First-principles data

Formula, Case, Method, Shortest bond from adsorbate C to surface Pd [Å]
enol H(hfac) adsorbate on clean Pd(111), "non-dissociative adsorption, θ = 0.95 nm⁻²", vdW-DF2, 2.36